Computed values

Q: What does MACE-MPA-0 (machine-learned potential) give for La substituting for Hf (La(Hf)) in tetragonal hafnium dioxide ((001)-oriented, in-plane biaxial strain of +0.75%, 1 of 8 sites doped)?
A: The ΔE_sub is 2.13 eV.

Q: What does DFT-LDA give for Te substituting for S (Te(S)) in Cd3SeS2 [Imm2, orthorhombic] (1 of 10 replaced) (remark: doubtful: it includes the strain energy of another functional's geometry)?
A: The ΔE_sub is 0.80 eV.

Task: estimate the SevenNet-l3i5 (machine-learned potential) result for N substituting for O (next to 1 Ir and 2 Ti) in TiIrO4 [Pmmm] (1 in 16).
Answer: ΔE_sub 3.35 eV

Q: What does AM05 give for Cl substituting for Se (Cl(Se)) in Sc2O2Se [I4/mmm, tetragonal] (1 of 5 replaced) (remark: doubtful: it includes the strain energy of another functional's geometry)?
A: The ΔE_sub is -0.06 eV.

Task: estimate the DFT (PBEsol) result for Ge substituting for P in LiZnPS4 [I-4] (1 in 5) (remark: doubtful).
Answer: ΔE_sub 1.17 eV

Q: What does RPBE give for Ga substituting for Si (Ga(Si)) in orthorhombic magnesium silicon nitride [Pna21, orthorhombic] (1 of 8 replaced) (remark: doubtful: it includes the strain energy of another functional's geometry)?
A: The ΔE_sub is 3.95 eV.

Q: What does DFT (PBE) give for Nb substituting for W (site 2 of 2) in WMoN2 [P3m1] (1 in 8)?
A: The ΔE_sub is -1.77 eV.

Q: What does PET-OMAD-S (machine-learned potential) give for Ti substituting for Ta (Ti(Ta)) in ZrTaC2 [P4/mmm, tetragonal] ((001)-oriented, in-plane biaxial strain of -1.6%, 1 of 8 sites doped)?
A: The ΔE_sub is -0.32 eV.

Task: estimate the DFT-LDA result for As substituting for S (As(S)) in Pb4SSeTe2 [R3m, rhombohedral] (1 of 4 replaced) (remark: doubtful).
Answer: ΔE_sub 1.52 eV

Task: estimate the RPBE result for Y substituting for La (Y(La)) in LaCu2 [P6/mmm, hexagonal] (1 of 12 replaced) (remark: doubtful: it includes the strain energy of another functional's geometry).
Answer: ΔE_sub -0.08 eV

Task: estimate the MACE-MPA-0 (machine-learned potential) result for C substituting for N (site 1 of 4) in GaAl5N4As2 [P3m1] (1 in 16).
Answer: ΔE_sub 2.64 eV

Q: What does DFT (PBEsol) give for Cu substituting for Co in CsCo2As2 [I4/mmm] (1 in 10)?
A: The ΔE_sub is 1.17 eV.

Task: estimate the DFT (PBEsol) result for a substitutional Si impurity (Si(Ge)) (site 1 of 2) in R8 germanium (1 of 32 replaced).
Answer: ΔE_sub 0.19 eV

Task: estimate the PET-OMat-S (machine-learned potential) result for Zn substituting for Al (Zn(Al)) in Ga3AlPAs3 [P1, triclinic] (1 of 4 replaced).
Answer: ΔE_sub 0.78 eV

Task: estimate the DFT-LDA result for Cl substituting for I (Cl(I)) in Ta2Se8I [I422, tetragonal] (1 of 4 replaced) (remark: doubtful: it includes the strain energy of another functional's geometry).
Answer: ΔE_sub -0.06 eV

Q: What does PW91 give for Zn substituting for Ga (Zn(Ga)) in copper gallium selenide [P3m1, trigonal] (1 of 9 replaced) (remark: doubtful: it includes the strain energy of another functional's geometry)?
A: The ΔE_sub is -0.43 eV.